Relaxed structures from a DFT study of La on Hf's site next to Sn on Hf's site in HfO2 (P21/c)

They can include metastable forms and reference structures, such as a clean host or a free molecule. Learned potentials proposed many of the starting structures, and made any amorphous part.

A periodic cell (Hf46LaO96Sn, net moment 1 μB), relaxed in r2SCAN:
144
Lattice="-4.2421 10.3633 -5.2226 4.2421 10.3633 5.2226 11.0983 -5.1817 -5.2226" pbc="T T T"
Hf 7.766 7.602 -8.938
O 6.142 6.484 -8.041
O 6.521 3.776 -7.878
O 6.667 9.122 -7.735
O 8.52 7.114 -7.058
O 8.39 1.777 -7.015
O 3.374 6.912 -7.013
Hf 5.035 2.768 -6.757
Hf 5.131 7.95 -6.743
Hf -0.021 7.987 -6.741
La 7.505 5.237 -6.386
Hf 7.282 0.195 -6.311
Hf 2.201 5.392 -6.319
Hf 2.208 10.559 -6.297
Hf 7.31 10.57 -6.309
O 9.055 -0.823 -6.057
O 3.916 4.322 -6.051
O 9.074 9.559 -6.059
O -1.188 9.506 -6.027
O 3.934 9.481 -6.04
O 9.617 4.229 -5.903
O 10.871 -3.825 -5.366
O 10.898 1.447 -5.36
O 5.713 1.274 -5.347
O 0.63 6.518 -5.34
O 5.704 6.542 -5.267
O 10.867 6.579 -5.301
O 0.624 11.69 -5.327
O 5.727 11.688 -5.341
O 10.843 11.715 -5.342
O 6.132 3.717 -5.077
O 1.116 9.026 -5.092
O 6.264 9.029 -5.12
O 8.039 0.858 -4.412
O 2.92 6.008 -4.4
O -2.192 11.214 -4.385
O 2.931 11.195 -4.396
O 8.032 11.221 -4.406
O 8.138 6.038 -4.243
Hf 9.749 -0.219 -4.129
Hf 4.673 4.958 -4.141
Hf 4.674 10.13 -4.147
Hf 9.75 10.13 -4.134
Hf -0.461 10.153 -4.133
Hf 9.749 15.326 -4.15
Hf 9.829 4.984 -3.963
Hf 11.912 12.72 -3.751
Hf 6.863 2.348 -3.684
Hf 12.018 2.338 -3.66
Hf 6.874 7.528 -3.694
Hf 1.8 7.551 -3.719
Hf 11.999 7.582 -3.694
Hf 1.771 12.729 -3.709
Hf 6.842 12.734 -3.709
O -1.568 13.831 -3.492
O 3.498 13.785 -3.452
O 8.589 -1.71 -3.428
O 3.493 3.438 -3.425
O 8.6 3.44 -3.419
O 3.501 8.614 -3.441
O 8.601 8.63 -3.417
O -1.717 8.687 -3.392
O 8.497 13.845 -3.434
O 0.194 6.39 -2.752
O 5.299 1.246 -2.715
O 10.417 1.253 -2.729
O 5.298 6.422 -2.697
O 10.461 6.461 -2.654
O 0.193 11.602 -2.72
O 5.275 11.602 -2.725
O 10.391 11.568 -2.732
O 5.298 16.8 -2.713
O 5.792 -1.26 -2.489
O 0.705 3.925 -2.507
O 5.806 3.922 -2.491
O 0.671 9.043 -2.468
O 5.796 9.097 -2.509
O 10.914 9.089 -2.49
O 0.721 14.309 -2.512
O 5.774 14.288 -2.496
O 10.903 3.918 -2.424
O 2.502 1.74 -1.782
O 7.602 1.721 -1.772
O 12.732 1.736 -1.789
O 2.495 6.918 -1.804
O 12.753 6.919 -1.789
O 2.485 12.107 -1.796
O 7.57 12.078 -1.799
O 2.491 17.295 -1.787
O 7.587 6.944 -1.745
Sn -0.884 7.795 -1.702
Hf -0.876 2.818 -1.53
Hf 4.236 2.804 -1.526
Hf 9.319 2.802 -1.501
Hf 4.223 7.991 -1.524
Hf 9.322 7.993 -1.503
Hf -0.853 13.216 -1.532
Hf 4.225 13.156 -1.534
Hf 1.324 0.226 -1.095
Hf 1.368 5.384 -1.087
Hf 6.434 5.399 -1.086
Hf 11.559 5.42 -1.051
Hf 1.306 10.601 -1.094
Hf 6.422 10.561 -1.089
Hf 1.332 15.773 -1.087
O 3.086 4.347 -0.84
O 8.167 4.339 -0.825
O 13.273 4.326 -0.819
O 3.053 9.521 -0.835
O 8.159 9.509 -0.81
O 3.058 14.691 -0.841
O 4.864 6.529 -0.107
O 9.961 6.521 -0.087
O 4.867 11.694 -0.118
O 5.373 3.839 0.106
O 10.448 3.846 0.125
O 0.248 3.896 0.104
O 5.357 9.027 0.104
O 10.473 9.018 0.118
O 5.362 14.195 0.099
O 0.271 14.255 0.124
O 0.253 19.403 0.067
O 0.454 9.201 0.329
O 2.067 6.028 0.82
O 7.151 6.019 0.842
O 12.275 6.056 0.82
O 7.164 11.208 0.823
O 2.087 11.26 0.804
O 2.08 16.417 0.817
Hf 3.793 15.303 1.049
Hf 3.827 4.978 1.082
Hf 8.893 4.969 1.096
Hf 8.894 10.148 1.09
Hf 3.791 10.165 1.072
Hf 6.006 7.563 1.522
Hf 11.109 7.564 1.542
Hf 6.015 12.739 1.523
O 2.617 8.644 1.794
O 7.734 8.62 1.794
O 2.631 13.818 1.785
O 4.43 6.451 2.504
O 4.44 11.626 2.487
O 4.928 9.12 2.704
Hf 3.364 8.006 3.689

A periodic cell (Hf46LaO96Sn, charge -1), relaxed in r2SCAN:
144
Lattice="-4.2421 10.3633 -5.2226 4.2421 10.3633 5.2226 11.0983 -5.1817 -5.2226" pbc="T T T"
Hf 7.759 7.605 -8.941
O 6.106 6.511 -8.067
O 6.516 3.77 -7.887
O 6.661 9.137 -7.742
O 8.502 7.136 -7.062
O 8.413 1.729 -7.046
O 3.363 6.917 -7.012
Hf 5.033 2.767 -6.76
Hf -0.022 7.991 -6.739
Hf 5.117 7.972 -6.746
La 7.418 5.281 -6.378
Hf 7.286 0.194 -6.318
Hf 2.191 5.392 -6.318
Hf 2.198 10.567 -6.295
Hf 7.319 10.59 -6.323
O 3.909 4.329 -6.055
O 9.08 9.569 -6.07
O 9.043 -0.845 -6.041
O -1.177 9.52 -6.035
O 3.923 9.487 -6.035
O 9.374 4.219 -5.948
O 10.869 -3.826 -5.373
O 5.714 1.271 -5.352
O 10.877 1.414 -5.357
O 0.621 6.522 -5.338
O 10.87 6.555 -5.312
O 0.621 11.693 -5.323
O 5.725 11.69 -5.344
O 10.85 11.709 -5.339
O 5.648 6.573 -5.247
O 6.098 3.713 -5.064
O 1.115 9.028 -5.088
O 6.266 9.038 -5.127
O 8.039 0.866 -4.421
O 2.897 6.004 -4.391
O -2.202 11.207 -4.376
O 2.932 11.199 -4.398
O 8.033 11.225 -4.408
O 8.137 6.053 -4.245
Hf 9.741 15.328 -4.162
Hf 9.758 -0.201 -4.13
Hf 9.848 4.928 -4.067
Hf 4.653 4.963 -4.131
Hf -0.469 10.147 -4.121
Hf 4.674 10.127 -4.148
Hf 9.752 10.13 -4.14
Hf 6.862 2.351 -3.686
Hf 12.026 2.401 -3.69
Hf 6.879 7.521 -3.696
Hf 1.781 7.554 -3.708
Hf 11.998 7.564 -3.698
Hf 1.763 12.719 -3.693
Hf 6.838 12.733 -3.714
Hf 11.926 12.717 -3.746
O -1.567 13.826 -3.502
O 8.572 -1.69 -3.421
O 3.485 3.439 -3.421
O 8.591 3.435 -3.412
O -1.688 8.647 -3.43
O 3.494 8.615 -3.438
O 8.596 8.639 -3.418
O 3.49 13.785 -3.445
O 8.488 13.851 -3.437
O 5.293 1.248 -2.716
O 10.422 1.27 -2.734
O 0.18 6.412 -2.734
O 5.296 6.418 -2.688
O 10.458 6.443 -2.685
O 0.186 11.595 -2.713
O 5.276 11.601 -2.728
O 10.383 11.566 -2.732
O 5.296 16.8 -2.717
O 5.79 -1.256 -2.487
O 0.701 3.932 -2.505
O 5.799 3.922 -2.483
O 0.662 9.053 -2.467
O 5.794 9.099 -2.51
O 10.914 9.085 -2.496
O 0.715 14.303 -2.51
O 5.768 14.286 -2.496
O 10.899 3.916 -2.442
O 2.498 1.748 -1.776
O 7.6 1.716 -1.776
O 12.732 1.761 -1.778
O 2.495 6.926 -1.799
O 12.747 6.917 -1.791
O 2.482 12.094 -1.791
O 7.569 12.08 -1.802
O 2.495 17.292 -1.783
O 7.58 6.948 -1.74
Sn -0.901 7.856 -1.635
Hf -0.881 2.821 -1.529
Hf 4.232 2.81 -1.517
Hf 9.321 2.804 -1.515
Hf 4.229 7.99 -1.524
Hf 9.326 7.982 -1.517
Hf 4.211 13.148 -1.53
Hf -0.857 13.201 -1.537
Hf 1.326 0.226 -1.093
Hf 1.353 5.401 -1.086
Hf 6.434 5.396 -1.081
Hf 11.544 5.418 -1.075
Hf 6.426 10.558 -1.091
Hf 1.331 15.765 -1.087
Hf 1.303 10.551 -1.049
O 8.159 4.331 -0.817
O 13.273 4.335 -0.829
O 3.082 4.356 -0.844
O 3.083 9.526 -0.831
O 8.164 9.507 -0.815
O 3.058 14.688 -0.835
O 4.866 6.531 -0.102
O 9.955 6.514 -0.099
O 4.882 11.696 -0.119
O 5.367 3.84 0.112
O 10.447 3.845 0.118
O 0.248 3.893 0.102
O 5.376 9.025 0.105
O 10.469 9.01 0.114
O 0.264 14.236 0.12
O 5.356 14.198 0.105
O 0.253 19.405 0.066
O 0.489 9.143 0.303
O 2.066 6.041 0.814
O 7.153 6.017 0.846
O 12.266 6.058 0.808
O 7.17 11.21 0.825
O 2.121 11.278 0.813
O 2.072 16.401 0.806
Hf 3.815 4.984 1.081
Hf 8.89 4.962 1.096
Hf 8.898 10.145 1.086
Hf 3.803 10.162 1.078
Hf 3.789 15.314 1.064
Hf 6.006 7.563 1.526
Hf 11.111 7.563 1.538
Hf 6.012 12.741 1.524
O 2.685 8.62 1.802
O 7.74 8.615 1.79
O 2.623 13.829 1.796
O 4.438 6.444 2.51
O 4.445 11.629 2.488
O 4.963 9.125 2.713
Hf 3.37 8.004 3.691

A periodic cell (Hf46LaO96Sn, charge -3), relaxed in r2SCAN:
144
Lattice="-4.2421 10.3633 -5.2226 4.2421 10.3633 5.2226 11.0983 -5.1817 -5.2226" pbc="T T T"
Hf 7.778 7.597 -8.987
O 6.295 6.359 -8.28
O 6.874 9.276 -7.92
O 6.545 3.741 -7.844
O 8.538 7.119 -7.108
O 8.479 1.757 -7.009
O 3.134 6.96 -7.024
Sn 5.012 7.932 -6.756
Hf 0.003 7.979 -6.756
Hf 5.043 2.779 -6.739
Hf 7.321 0.215 -6.317
Hf 2.172 5.374 -6.311
La 7.28 5.413 -6.335
Hf 7.287 10.541 -6.318
Hf 2.198 10.584 -6.288
O 9.068 -0.831 -6.09
O 3.94 4.389 -6.059
O -1.162 9.504 -6.055
O 9.088 9.563 -6.059
O 9.249 4.307 -5.973
O 3.915 9.623 -6.009
O 5.715 1.262 -5.351
O 10.862 1.331 -5.334
O 0.605 6.513 -5.332
O 10.883 6.545 -5.325
O 0.612 11.707 -5.326
O 5.728 11.724 -5.335
O 10.867 11.715 -5.316
O 1.125 9.018 -5.114
O 6.075 3.692 -5.039
O 5.74 6.447 -4.906
O 6.375 9.176 -4.921
O 8.048 0.876 -4.416
O 2.872 5.982 -4.356
O -2.156 11.211 -4.439
O 2.897 11.215 -4.353
O 8.095 11.288 -4.416
Hf 9.796 -0.224 -4.151
O 8.218 6.166 -4.23
Hf 9.766 15.278 -4.195
Hf 4.65 4.973 -4.059
Hf 9.801 4.974 -4.099
Hf -0.459 10.144 -4.144
Hf 4.67 10.132 -4.135
Hf 9.765 10.149 -4.134
Hf 6.864 2.35 -3.685
Hf 11.99 2.354 -3.691
Hf 1.775 7.556 -3.702
Hf 11.992 7.567 -3.697
Hf 1.747 12.736 -3.692
Hf 6.855 12.73 -3.722
Hf 11.975 12.731 -3.696
Hf 6.861 7.564 -3.604
O 8.55 -1.691 -3.543
O -1.498 13.786 -3.536
O 3.479 3.39 -3.425
O 8.575 3.468 -3.426
O -1.638 8.639 -3.421
O 3.508 8.593 -3.434
O 8.623 8.679 -3.371
O 3.494 13.78 -3.446
O 8.502 13.851 -3.416
O 5.196 16.786 -2.753
O 5.285 1.262 -2.722
O 10.359 1.308 -2.722
O 0.199 6.42 -2.733
O 10.461 6.453 -2.682
O 0.196 11.605 -2.716
O 5.287 11.611 -2.725
O 10.412 11.561 -2.707
O 5.779 -1.233 -2.515
O 0.707 3.929 -2.543
O 5.788 3.932 -2.464
O 10.913 3.934 -2.495
O 5.238 6.42 -2.526
O 0.691 9.103 -2.511
O 10.955 9.089 -2.491
O 0.732 14.318 -2.494
O 5.777 14.287 -2.508
O 5.757 9.098 -2.426
O 2.486 1.746 -1.786
O 12.713 1.731 -1.794
O 7.573 1.777 -1.755
O 12.745 6.92 -1.793
O 2.454 6.966 -1.761
O 2.472 12.126 -1.762
O 7.568 12.09 -1.785
O 2.477 17.313 -1.757
O 7.588 6.956 -1.694
Hf -0.871 2.808 -1.56
Hf 4.219 2.806 -1.521
Hf 9.329 2.814 -1.527
Hf -0.849 7.973 -1.519
Hf 4.211 7.981 -1.48
Hf 9.345 8.002 -1.513
Hf -0.86 13.203 -1.548
Hf 4.216 13.156 -1.535
Hf 1.335 0.212 -1.112
Hf 1.334 5.39 -1.104
Hf 11.549 5.413 -1.089
Hf 1.313 10.571 -1.075
Hf 6.419 10.564 -1.078
Hf 1.335 15.768 -1.068
Hf 6.416 5.404 -1.041
O 13.27 4.314 -0.87
O 3.093 4.381 -0.87
O 8.163 4.354 -0.827
O 8.151 9.509 -0.805
O 3.072 9.554 -0.835
O 3.078 14.714 -0.846
O -0.211 1.33 -0.258
O 9.965 6.513 -0.108
O 4.861 11.69 -0.13
O 0.264 3.846 0.011
O 4.851 6.549 -0.028
O 5.363 3.849 0.12
O 10.463 3.854 0.099
O 0.381 9.008 0.135
O 5.356 9.03 0.14
O 10.456 9.019 0.093
O 0.272 14.232 0.124
O 5.353 14.181 0.092
O 0.268 19.383 0.069
O 2.061 6.022 0.812
O 12.276 6.036 0.803
O 2.058 11.207 0.84
O 7.156 11.195 0.832
O 2.069 16.375 0.842
O 7.132 6.002 0.874
Hf 3.808 4.989 1.089
Hf 8.886 4.959 1.087
Hf 3.778 10.143 1.086
Hf 8.902 10.148 1.084
Hf 3.804 15.326 1.074
Hf 11.103 7.553 1.504
Hf 6.004 12.73 1.51
Hf 5.998 7.564 1.554
O 2.647 13.786 1.746
O 2.646 8.592 1.776
O 7.727 8.617 1.785
O 4.449 11.612 2.444
O 4.423 6.434 2.54
O 4.922 9.105 2.717
Hf 3.35 7.968 3.69
